Simulation summary

- transition state of the gas-phase protolysis Al(N(CH3)2)3 + CH3SH → Al(N(CH3)2)2(CH3S) + HN(CH3)2, on the singlet surface: ωB97X-D3(BJ) H-N distance (forming bond) 1.59 Å, H-N Mayer bond order (forming bond) 0.16